DFT results

Formula, Space group, Method, Result, measured
TlCu3S2 (thallium copper sulfide), P2_1/c, DFT-r2SCAN, density 7.04 g/cm³; energy above competing phases 9 meV/atom; cohesive energy 3.57 eV/atom, -
Ag2ZnSnS4, I-42m, DFT-r2SCAN, density 4.78 g/cm³; energy above competing phases 20 meV/atom; cohesive energy 3.27 eV/atom, "Ag2ZnSnS4 (pirquitasite, I-4): density 4.822 g/cm³ (X-ray density, natural mineral)"
NaPb2IO6, Pa-3, DFT-r2SCAN, density 7.58 g/cm³; energy above competing phases -39 meV/atom; cohesive energy 3.57 eV/atom, -
Ti3B2S2, P-6m2, DFT-r2SCAN, density 4.55 g/cm³; energy above competing phases 31 meV/atom; cohesive energy 5.99 eV/atom; states at Fermi level 0.16 per eV per atom, -
Rb-Ag compound Rb3Ag, P-3, DFT-r2SCAN, density 2.07 g/cm³; cohesive energy 1.26 eV/atom, -
AgCrP2S6, P312, DFT-r2SCAN, density 3.37 g/cm³; cohesive energy 3.55 eV/atom, -
Nb3ZnN (niobium zinc nitride), Cmcm, DFT-r2SCAN, density 8.24 g/cm³; energy above competing phases 60 meV/atom; cohesive energy 5.78 eV/atom; states at Fermi level 0.44 per eV per atom, -
Cs2NaInAs2 (cesium sodium indium arsenide), Ibam, r²SCAN+rVV10, density 4.68 g/cm³; energy above competing phases -72 meV/atom; cohesive energy 2.60 eV/atom, -
La4CON2, I4/mmm, DFT-PBEsol, density 6.94 g/cm³; energy above competing phases 134 meV/atom; states at Fermi level 0.32 per eV per atom, -
Ti2VN3 (titanium vanadium nitride), P-3m1, DFT-r2SCAN, density 5.59 g/cm³; energy above competing phases 28 meV/atom; cohesive energy 6.45 eV/atom; states at Fermi level 0.41 per eV per atom, -
ordered Cs0.5Rb0.5KPdP2, Amm2, r²SCAN+rVV10, density 3.89 g/cm³; energy above competing phases 2 meV/atom; cohesive energy 3.31 eV/atom, -
L12 FeNi3, Pm-3m, DFT-r2SCAN, density 8.87 g/cm³; energy above competing phases -29 meV/atom; cohesive energy 4.79 eV/atom; states at Fermi level 0.61 per eV per atom, -
ordered Hf0.5Zr0.5Br4, C2, r²SCAN+rVV10, density 4.99 g/cm³; energy above competing phases 44 meV/atom; cohesive energy 3.98 eV/atom, -
TlCrV3O8 (thallium chromium vanadium oxide), Cm, r²SCAN+U, density 6.08 g/cm³; energy above competing phases 6 meV/atom, -
BaLaRe2N6 (barium lanthanum rhenium nitride), P4/mmm, DFT-r2SCAN, density 9.71 g/cm³; energy above competing phases 105 meV/atom; cohesive energy 5.66 eV/atom; states at Fermi level 0.27 per eV per atom, -
HfWTe, P4/nmm, DFT-r2SCAN, density 11.02 g/cm³; energy above competing phases 549 meV/atom; cohesive energy 5.56 eV/atom; states at Fermi level 0.63 per eV per atom, -
Zr-Re compound Zr8Re, R-3, DFT-r2SCAN, density 7.62 g/cm³; energy above competing phases 16 meV/atom; cohesive energy 5.93 eV/atom; states at Fermi level 1.20 per eV per atom, -
Sc5As4Se, I4/m, r²SCAN+rVV10, density 4.94 g/cm³; energy above competing phases -1 meV/atom; cohesive energy 5.30 eV/atom; states at Fermi level 0.21 per eV per atom, -
MgNi3O4 (magnesium nickel oxide), Pm-3m, r²SCAN+U, density 5.99 g/cm³; energy above competing phases -6 meV/atom, -
NaTaO3, R3c, r²SCAN+rVV10, density 7.13 g/cm³; energy above competing phases -53 meV/atom; cohesive energy 6.54 eV/atom, "NaTaO3 (perovskite type, Pnma): density 7.119 g/cm³ (X-ray cell volume)"
Li-Bi compound Li4Bi3, Pmmm, vdW-DF3-opt2, density 6.91 g/cm³; energy above competing phases 28 meV/atom; states at Fermi level 0.30 per eV per atom, -
Ti3Nb9AlSb3 (titanium niobium aluminum antimonide), R3, r²SCAN+rVV10, density 7.96 g/cm³; energy above competing phases 23 meV/atom; cohesive energy 5.84 eV/atom; states at Fermi level 1.21 per eV per atom, -
Sr-Ir compound Sr2Ir, Fm-3m, r²SCAN+rVV10, density 6.63 g/cm³; cohesive energy 3.90 eV/atom; states at Fermi level 1.012 per eV per atom, -
Hf5Si3 (hafnium silicide), P6_3/mcm, DFT-r2SCAN, density 11.06 g/cm³; energy above competing phases 38 meV/atom; cohesive energy 6.51 eV/atom; states at Fermi level 0.36 per eV per atom, "density 10.8 g/cm³ (D8_8 hexagonal, calculated from lattice constants)"